Formula & Symmetry & System & observed & Method & Remark & Result \\
\hline
HfSeTe & P3m1 & uniaxial strain ε = +1.2% along [11$\bar{2}$0] & - & r2SCAN+D3(BJ) & - & density of states within about 0.2 eV of the Fermi energy 0.171 states/eV per atom; elastic strain energy 1.015 meV/atom; axial stress under uniaxial loading (tensile positive) 1.082 GPa \\
Ni$_{8}$V$_{3}$Nb & Immm & +1% biaxial strain parallel to (001), zero out-of-plane strain & - & DFT (r2SCAN) & without LO-TO splitting & highest Γ-point phonon frequency 280 cm⁻¹ \\
GaAgSe$_{2}$O$_{8}$ & C2/m & - & - & DFT (r2SCAN) & - & lattice parameter a 8.142 angstrom; cell parameter along the b axis 5.402 angstrom; unit cell dimension c 7.268 angstrom; density ρ 4.821 g/cm3; mean NN distance 1.732 angstrom; ∠(a, c) of the conventional cell 92.49 degrees \\
Cd2HgZn3Se6 & P3m1 & - & - & hybrid DFT (HSE06) & - & E$_{form}$ -0.72 eV/atom \\
Zn$_{5}$HgS$_{6}$ & P3m1 & - & - & WC & - & calculated lowest direct bandgap 0.895 eV \\
Sr2TaNO3 & Cmcm & -2.4% biaxial strain in the (010) plane & - & DFT (r2SCAN) & - & mean in-plane normal stress in the tension-positive convention -7.097 GPa \\
IrZnCuGa & F-43m & - & - & HSEsol+SOC & - & density of states within about 0.2 eV of the Fermi energy 0.319 states/eV per atom; avg. Fermi velocity v$_{F}$ 9.319 10⁵ m/s \\
KIn2 & Imma & - & - & hybrid DFT (HSE06) & - & bulk modulus 23 GPa \\
MgCd2ZnSO3 & Pm & - & - & TPSS & doubtful: it includes the strain energy of another functional's geometry & MgCd$_{2}$ZnO$_{4}$–MgCd$_{2}$ZnS$_{4}$ mixing energy (Pm endmembers as reference) -2.408 meV/atom \\
Al$_{3}$CuNi$_{2}$ & Cmmm & pressure: 20 GPa & - & DFT (r2SCAN) & - & density of states within about 0.2 eV of the Fermi energy 0.234 states/eV per atom \\
Sc4Fe3Ru & Im-3m & - & - & MACE-MPA-0 (machine-learned potential) & - & atomic volume 16.0 Å3/atom \\
Ga$_{3}$Sc$_{2}$La & P4/mmm & -0.8% isotropic strain within the (001) plane & - & DFT (r2SCAN) & - & lattice parameter a 3.441 angstrom; unit cell dimension c 10.62 angstrom; density ρ 5.788 g/cm3; mean NN distance 2.951 angstrom; shortest Ga–neighbor distance in the first coordination shell 2.886 angstrom; d$_{max}$ from Ga to its first coordination shell 3.441 angstrom \\
ordered Cd$_{0.6}$Hg$_{0.4}$Se & I$\bar{4}$m2 & uniaxial strain ε = -1% along [100] & - & Stillinger-Weber (force field) & - & lowest zone-centre optic mode frequency (negative when imaginary) 43.49 cm⁻¹ \\
ZnCuTiMg & F$\bar{4}$3m & - & - & DFT (r2SCAN) & without LO-TO splitting & highest Γ-point phonon frequency 294 cm⁻¹ \\
AuNi$_{4}$Sc & F$\bar{4}$3m & uniaxial strain ε = +1.2% along [111] & - & PET-MAD-S 1.6 (machine-learned potential) & without LO-TO splitting & highest Γ-point phonon frequency 363 cm⁻¹ \\
Mo$_{4}$W$_{3}$Ta & Pmmm & -0.75% isotropic strain within the (100) plane & - & EAM (force field) & - & lowest zone-centre optic mode frequency (negative when imaginary) 96.24 cm⁻¹ \\
In3AlP3As & R3m & on the lattice of In3AlP3Sb & - & DFT (r2SCAN) & without LO-TO splitting & highest Γ-point phonon frequency 355 cm⁻¹ \\
ZnSrBaAs$_{2}$ & Cmc2$_{1}$ & - & - & DFT (r2SCAN) & - & electron effective mass 0.16 m_e \\
GaLu$_{3}$C$_{2}$F$_{4}$ & Cm & - & - & optB88-vdW & doubtful & directional harmonic mean hole mass ⟨1/m$_{h}$*⟩⁻¹ 0.830 m_e \\
zinc-blende cadmium(II) telluride & F$\bar{4}$3m & - & hole mass = 0.66 m_e (zincblende), shear modulus = 14.2 GPa, Young's modulus = 35.9 GPa (ceramic, 298 K, hot pressed), C11 = 53.8 GPa (293 K), C12 = 36.1 GPa, C44 = 20.95 GPa (zincblende, 77 K) & DFT (LDA) & - & directional harmonic mean hole mass ⟨1/m$_{h}$*⟩⁻¹ 0.129 m_e; G$_{Hill}$ 15.03 GPa; Hill Young's modulus E$_{H}$ 40.68 GPa; elastic tensor component C$_{11}$ 58.36 GPa; elastic tensor component C$_{12}$ 40.21 GPa; elastic tensor component C$_{44}$ 21.07 GPa \\
CdHg3Te4 & R3m & - & - & Stillinger-Weber (force field) & - & atomic volume 33.8 Å3/atom \\
Al$_{3}$Rh$_{2}$Ru & P4/mmm & - & - & hybrid DFT (HSE06) & - & atomic volume 13.1 Å3/atom \\
BiInO$_{3}$ & R$\bar{3}$ & pressure: 2 GPa & - & hybrid DFT (HSE06) & - & calculated energy gap 2.91 eV \\
RbCO$_{3}$ & R$\bar{3}$c & - & - & LAK & doubtful: the average over energy may be far from the value at the Fermi level itself, and can even change the other way & density of states within about 0.2 eV of the Fermi energy 1.101 states/eV per atom \\